Simulation summary

the perovskite modification of SrTiO3 ((110) film at +0.5% biaxial strain, space group Cc) was studied in GGA-PBEsol (remark: not checked against measurements), where its lowest zone-center optical phonon (20-atom cell, no LO-TO splitting) equals 31 cm-1 and its highest zone-center optical phonon (20-atom cell, no LO-TO splitting) equals 816 cm-1. rearranged OH-terminated amorphous InGaZnO4 with 6.9 OH/nm² replaced by Cl (1.16 nm² cell) was studied in HSE06//r²SCAN+rVV10 (remark: a rebuilt layer, which a real surface needn't reach; one patch of a glass that a learned potential made), where its highest occupied level of the slab's upper half (relative to vacuum) equals -8.45 eV and its lowest unoccupied level of the slab's upper half (relative to vacuum) equals -5.48 eV. Within HSE06 on r²SCAN geometries, an O atom (bonded to 3 In at 2.04 to 2.13 Å) in amorphous In-Ga-O with In:Ga = 3:1 (defect-free, quenched sample 3) (remark: such values missed their lab check; a learned potential made the glass) is found to have a quadrupole coupling C_Q of ¹⁷O of 6.07 MHz. Within HSE06 + transition-state theory with a kT/h prefactor, a regular O atom near the interface of amorphous Al2O3 on amorphous In3GaZn2O8 (3.9 Å into the amorphous In3GaZn2O8 from interface 1, total charge +1, reaction: O-H → H on another O, sought towards the channel's middle) (remark: one path at one site in one model; may include a change elsewhere in the stack; more than one step, with one saddle converged; the products have a lower arrangement; not checked against measurements) is found to have a log10 of the zero-point-corrected reverse rate per second (at 125 °C) of 8.9 and a log10 of the zero-point-corrected reverse rate per second (at 400 °C) of 10.7. Si2H6* dissociation to 2 SiH3* on Ir(111) pre-covered with 7.8 Si atoms/nm² (1.03 nm² cell) was studied in rev-vdW-DF2 (remark: not checked against measurements), where its reaction energy (each species adsorbed separately) equals -1.28 eV. A surface O atom (bonded to H and 2 La, and to Hf of the adsorbate; donating an H bond to O; 0.1 Å above the adsorbate-free surface's top heavy atom; one of 2 alike) beside the adsorbed product of the step O-H* + HfCl4 → O-HfCl3* + HCl on hydroxyl-covered hexagonal La2O3(0001) bearing 10.0 OH groups per square nanometer (coverage 0.83 per nm²) was studied in PBEsol ΔSCF on r²SCAN+rVV10 geometries (remark: its lab check passed, but had no case like this; one of several forms of this termination; the surface is metastable, as it has a lower form; the product may have lower forms; a little less sure, as it converged slowly), where its core-level O 1s binding energy (from the vacuum level of the adsorbate-free surface, calibrated to one measured line) equals 534.74 eV. Within rev-vdW-DF2, splitting of chemisorbed SiFI2 into adsorbed SiI2 and a fluorine adatom on Si-terminated NbSi2(10-12) (remark: this method missed its lab check) is found to have an activation barrier from the adsorbed reactant of 0.59 eV. Si-Ge bond oxidation in SiGe (modeled as a SiHF2-GeH3 cluster) by peracetic acid (PAA) in aqueous solution (3 further explicit waters, etchant at 1 mol/L, multistep oxidation) was studied in B3LYP-D4/C-PCM (remark: this method missed its lab check; ωB97M-V's barriers for Ge and SiGe are far above those from measured etch rates), where its Gibbs energy rise at 25 °C (between the two points that set ωB97M-V's barrier) equals 38.3 kJ/mol. Within CCSD(T)//ωB97X-D3(BJ), the gas-phase dissociative electron attachment e⁻ + Hdmap → CH3CH(CH2)OH + NMe2⁻ (parent molecule: 1-dimethylamino-2-propanol) (remark: not checked against measurements) is found to have a thermochemical threshold energy at 0 K of 2.98 eV. The reaction O-SiH2(NEt2)* + OH → O-SiH(NEt2)* + H2O (hydrogen abstraction by a radical; following O-H* + SiH2(NEt2)2 → O-SiH2(NEt2)* + HNEt2; the grafted Si is bonded to one O of the surface) on hydroxylated α-cristobalite SiO2(101) (single silanols, 4.9 OH/nm²) (1.63 nm² cell) was studied in RPBE//r²SCAN+rVV10 (remark: not checked against measurements), where its reaction energy (from the separated reactants to the separated products) equals -1.31 eV, its reaction energy (from the separated reactants to the adsorbed products, before desorption) equals -1.49 eV and its desorption energy of the gaseous product equals 0.18 eV. Al vacancy in Al3Ti (I4/mmm) (D022 structure) was studied in r²SCAN (remark: not checked against measurements), where its migration volume (in the basal plane) equals 0.6 Å³, its Vineyard attempt frequency (in the basal plane) equals 20 THz and its magnitude of the saddle's imaginary frequency (in the basal plane) equals 3.3 THz. B2 ScRu (Pm-3m, #221) ((111) top surface, current in that plane and perpendicular to [10-1], single crystal with fully diffuse surfaces) was studied in r²SCAN + a Boltzmann size-effect model (remark: not checked against measurements; its bulk resistivity comes from a calculation that missed its lab check), where its square-wire resistivity at 295 K (5 nm wide) equals 22.2 μΩ cm, its square-wire resistivity at 295 K (10 nm wide) equals 14.3 μΩ cm and its square-wire resistivity at 295 K (20 nm wide) equals 10.3 μΩ cm. Within r²SCAN ΔSCF on r²SCAN+rVV10 geometries, a surface W atom (bonded to H and 10 W, and to C and Ga of the adsorbate; 0.1 Å above the adsorbate-free surface's top heavy atom) beside reacted GaMe3 (split into CH3Ga (on W) and 2 × CH3 (on W)) on pristine W(110) (coverage 0.88 per nm²) (remark: its lab check passed, but had no case like this; other products may be lower) is found to have a core-level W 4f7/2 binding energy (from the Fermi level, calibrated to one measured line) of 31.34 eV, a core-level W 4f7/2 binding-energy shift (relative to the substrate's own line) of -0.05 eV, an initial-state part of the W 4f7/2 shift (relative to the substrate's own line) of 0.12 eV and a final-state (screening) part of the W 4f7/2 shift (relative to the substrate's own line) of -0.17 eV. Within r²SCAN on HSE06 geometries, B on Si's site next to a vacancy of N in Si2N2O (Cmc21) (charge -1, spin 1/2, about C1 symmetry, nucleus: O with 2 Si at 1.61 to 1.65 Å, 4.71 Å from the atom with the most spin) (remark: this charge is never the stable one; in a test radical the isotropic part was over 25% off the all-electron value) is found to have an isotropic ¹⁷O hyperfine coupling a of -40.5 MHz and an axial ¹⁷O hyperfine coupling b (A∥ = a + 2b) of -5.26 MHz. the gas-phase reaction WCp2H2 + H2O → WCpH2(OH) + CpH was studied in transition-state theory on ωB97M(2)//PBE0-D3(BJ) (remark: not checked against measurements; the barrier from the reactants' complex may be much higher), where its log10 of the rate per molecule in s⁻¹ under 100 Pa of the co-reactant (200 °C) equals -17.9, its log10 of the rate per molecule in s⁻¹ under 100 Pa of the co-reactant (300 °C) equals -14.3 and its log10 of the rate per molecule in s⁻¹ under 100 Pa of the co-reactant (400 °C) equals -11.8. O2(ads) → 2 O(ads) on Ru(0001) covered with 2.9 C2H5 nm⁻² (1.02 nm² cell) was studied in harmonic transition-state theory on rev-vdW-DF2 (remark: this method missed its lab check on clean surfaces' barriers; the layer rearranges into a higher form than its reference, and a lower one may exist; the search may have missed a lower arrangement of the layer; no saddle, as the path falls straight to the products), where its log10 of the backward rate constant in s⁻¹ (300 °C, per site at unit coverages) equals -21.1. the He + S system (two neutral atoms in free space) (lowest electronic state found, relative to the separate atoms) was studied in scalar-relativistic LDA (remark: not checked against measurements), where its interaction energy (0.05 Å apart) equals 6613.5 eV, its interaction energy (0.07 Å apart) equals 4237.9 eV, its interaction energy (0.1 Å apart) equals 2535.4 eV, its interaction energy (0.125 Å apart) equals 1786.8 eV, its interaction energy (0.15 Å apart) equals 1320.1 eV and its interaction energy (0.2 Å apart) equals 799.2 eV. the gas-phase dissociation GaMeBr⁻ → GaBr + CH3⁻ was studied in ωB97M-V//ωB97X-D3(BJ) (remark: not checked against measurements), where its dissociation energy at 0 K equals 2.79 eV. Within HSE, a Cd substitutional on Cu (Cd_Cu) in cuprite (Cu2O) is found to have a distance from the Cd atom to its nearest neighbour, O (charge +1) of 2.07 Å, a displacement of the Cd atom from the lattice site (charge +1) of 0.01 Å, a distance from the Cd atom to its nearest neighbour, O (charge 0) of 2.20 Å, a displacement of the Cd atom from the lattice site (charge 0) of 0.44 Å, a distance from the Cd atom to its nearest neighbour, O (charge -1) of 2.28 Å and a displacement of the Cd atom from the lattice site (charge -1) of 0.23 Å. A surface Al atom (bonded to 6 Ni and 3 Al, and to F and S of the adsorbate; 0.1 Å above the adsorbate-free surface's top heavy atom) beside reacted SF4 (split into S (on Al and Ni), 2 × F (on Al and Ni) and 2 × F (on Al)) on clean NiAl(110) (coverage 1.08 per nm²) was studied in PBEsol ΔSCF on r²SCAN+rVV10 geometries (remark: its lab check passed, but had no case like this; other products may be lower), where its core-level Al 2p3/2 binding-energy shift (relative to the substrate's own line) equals 0.81 eV. Migration of the Ar interstitial in β-Ga2O3 (path: the lowest for long-range travel along one line, charge 0) was studied in r²SCAN (remark: not checked against measurements), where its lowest principal value of the saddle's elastic dipole less the ground state's orientation average (positive if it expands the crystal) equals -5.3 eV, its middle principal value of the saddle's elastic dipole less the ground state's orientation average (positive if it expands the crystal) equals 0.4 eV and its highest principal value of the saddle's elastic dipole less the ground state's orientation average (positive if it expands the crystal) equals 6.3 eV. The Ge–vacancy complex (Ge_Si–V_N) in β-Si3N4 (charge 0, spin 1/2, on the N site with 3 Si at a mean 1.73 Å, about Cs symmetry, nucleus: N with 2 Si at 1.72 Å and 1 Ge at 1.95 Å, 3.02 Å from the atom with the most spin) was studied in DD-PBE0 on HSE06 geometries, where its isotropic ¹⁴N hyperfine coupling a equals 18.4 MHz, its axial ¹⁴N hyperfine coupling b (A∥ = a + 2b) equals 1.95 MHz, its quadrupole coupling eQVzz/h of ¹⁴N equals -2.84 MHz and its net spin on the atom (in its Voronoi cell) equals 0.041 electrons. Within ωB97M-V/SMD//B3LYP-D4, the first transition state in the aqueous cleavage of the Si-O bond of Si(OH)2F-OH by H3PO4 (3 further explicit waters, etchant at 1 mol/L, associative path; at this point: Si-O forms) is found to have a Si-O Wiberg bond order (bond to the leaving group) of 0.74, an intrinsic atomic orbital charge on the central Si of 1.95 e, an intrinsic atomic orbital charge on the leaving O of -0.92 e and a Si-O Wiberg bond order (forming bond) of 0.24. Within PBE0-D3(BJ)//ωB97X-D3(BJ), the gas-phase dissociative ionization e⁻ + SeOF3 → SeF3⁺ + O + 2 e⁻ (remark: not checked against measurements) is found to have a thermochemical threshold energy at 0 K of 11.52 eV. The reaction Si-CH3 + HCl → Si-Cl + CH4 of one molecule with one Si-CH3 bond in carbon-doped oxide (SiCOH) with one CH3 per Si (amorphous Si22C22O33H66 model) (at one 1.84 Å bond picked for a low transition state, with the attacked Si bonded to 3 O and 1 C, and the leaving C to 3 H and 1 Si at angles of 111°, 111° and 112° to the bond, at the transition state) was studied in r²SCAN+rVV10 (remark: the glass is a bond-switching model), where its Bader charge of the attacked Si equals 3.15 e, its Bader charge of the leaving C equals -0.43 e, its Bader charge of the molecule's Cl equals -0.72 e and its Bader charge of the transferred H equals 0.06 e. Within r²SCAN ΔSCF on r²SCAN+rVV10 geometries, a surface O atom (bonded to 2 H and Zn; donating 2 H bonds to O; 0.6 Å above the adsorbate-free surface's top heavy atom) beside reacted EtOH (split into C2H5O (on Zn) and H (on O)) on ZnO(0001) (wurtzite, hydroxylated, 5.6 bridging OH/nm²) (coverage 0.92 per nm²) (remark: the slab has an unscreened polarization field; other products may be lower) is found to have a final-state (screening) part of the O 1s shift (relative to the substrate's own line) of 1.63 eV. Within GGA-PBEsol, wurtzite-structure Al0.83Sc0.17N with 50% of its cation sites occupied by Ga (stress-free, one quasi-random Ga24Al16Sc8N48 cell, single domain) (remark: the same calculation in r2SCAN+rVV10 missed its lab check) is found to have a piezoelectric constant d33 of 7.4 pm/V, a piezoelectric constant d31 of -3.2 pm/V, a piezoelectric constant d15 of -3.6 pm/V and a piezoelectric constant d33,f of a clamped film (along c) of 4.88 pm/V. Within transition-state theory on HSE06-D3(BJ)//r²SCAN+rVV10, the reaction MoOCl4 → MoOCl3* + Cl* on amorphous Al2O3 film surface with an areal OH density of 7.2/nm² (1.11 nm² cell, gas at 10 Pa) (remark: r2SCAN+rVV10 missed its lab check on sticking probabilities; includes a surface proton's move; one patch of a glass that a learned potential made; the saddle may be that of another motion; the slab has a lower form; with estimated vibrations) is found to have a log10 of the rate constant of the reaction from the adsorbed state in s⁻¹ (250 °C) of 0.7. The etch step (*Si)2(*SiH)SiH + HBr(g) → (*Si)2SiHBr + *SiH2 (HBr breaking the Si-Si dimer bond) on Si(100)-(2×1):H with one H on each dimer atom (1.18 nm² cell) was studied in rev-vdW-DF2//r²SCAN+rVV10 (remark: r2SCAN+rVV10 missed its lab check on barriers), where its activation barrier (from the adsorbed state) equals 1.05 eV, its transition-state energy (relative to the separated reactants) equals 0.92 eV, its reverse barrier equals 1.84 eV and its overall barrier (largest rise from any state to a later one) equals 1.05 eV. Within rev-vdW-DF2, the dissociation step *C2H5 → *CH3 + *CH2 on the (100) facet of TiN terminated by both N and Ti is found to have a C-C distance in the transition state (breaking bond) of 2.19 Å, a magnitude of the transition state's imaginary frequency (rigid slab) of 271 cm-1, a net Bader charge on the adsorbate in the transition state of -0.02 e and a zero-point correction to the forward barrier of -0.05 eV. Si-doped InAs (F-43m, 6.25% of In sites substituted, 1.1×10²¹ cm⁻³) (periodic array of neutral dopants, at the undoped r2SCAN+rVV10 lattice, no spin-orbit coupling) was studied in LAK on r²SCAN geometries (remark: not checked against measurements), where its Fermi level above the conduction band edge (undoped host with as many electrons in rigid bands) equals 1.318 eV and its density of states at the Fermi level (undoped host with as many electrons in rigid bands) equals 5.4e+21 per eV per cm³. A neutral Si atom on Ge's site in 2×1 reconstruction of the clean Ge(001) surface (1.28 nm² cell) was studied in rev-vdW-DF2//r²SCAN+rVV10 (remark: r2SCAN+rVV10 missed its lab check), where its segregation energy from the ninth atomic layer to the sixth atomic layer (negative if favourable) equals 0.00 eV.